Simulation summary

We ran r2SCAN + Landauer transport on the fcc Ir Σ9 (221)[11̄0] symmetrical tilt grain boundary containing Ta (replacing Ir, 2.25 solute atoms per nm²) (remark: this method missed its lab check on pure metals' clean boundaries; may not be converged) and found that its excess specific resistance relative to the clean boundary is 0.142 fΩ m², its areal resistance is 0.776 fΩ m², its ⟨R⟩, average electron reflection probability is 60.3 % and its area-normalized Landauer conductance is 0.7769 ×10¹⁵ S/m².